Simulation summary

Q: What does r²SCAN give for HfMn4In (F-43m)?
A: The average Hf Bader charge is 1.25 e, the average Mn Bader charge is -0.25 e and the average In Bader charge is -0.27 e.

Task: estimate the r2SCAN shifted to the HSE06 gap result for GaFr3F6 (Fm-3m).
Answer: direct absorption onset at α = 10 μm⁻¹ 8.74 eV, direct contribution to the absorption coefficient at 589 nm 0.00 per μm and theoretical maximum power conversion efficiency of a 0.5 μm thick solar cell from direct absorption 0.0 %

Task: estimate the r²SCAN result for Al3Mo2V4 (C2/m).
Answer: net spin moment 0.00 μB per atom

Task: estimate the r2SCAN shifted to the HSE06 gap result for double perovskite ScLiK2F6.
Answer: direct absorption onset at α = 10 μm⁻¹ 9.73 eV, direct contribution to the absorption coefficient at 589 nm 0.00 per μm and theoretical maximum power conversion efficiency of a 0.5 μm thick solar cell from direct absorption 0.0 %

Q: What does r²SCAN give for In5PtMg8 (I-4m2)?
A: The CIELAB lightness L* is 91, the a* is 0.00, the CIELAB b* is 0.00 and the C*ab is 1.

Q: What does r2SCAN+U give for GaFeMnO4 (Imma)?
A: The K/G is 2.70, the vl is 7.10 km/s, the transverse speed of sound is 3.54 km/s, the average elastic wave velocity vm is 3.97 km/s, the Debye temperature TD is 532 K and the amorphous limit of the lattice thermal conductivity is 1.6 W/m-K.

Task: estimate the r²SCAN result for Ni2YGe (R-3m).
Answer: imaginary part of the interband dielectric function at 3 eV 7.4 and imaginary part of the interband dielectric function at 5 eV 7.9

Task: estimate the r2SCAN+rVV10 result for C13H9N2O3ReS (P-1).
Answer: average Bader volume of N 11.8 Å³, average Bader volume of H 6.3 Å³, average Bader volume of Re 13.8 Å³, average Bader volume of C 10.4 Å³, average Bader volume of O 19.2 Å³ and average Bader volume of S 30.4 Å³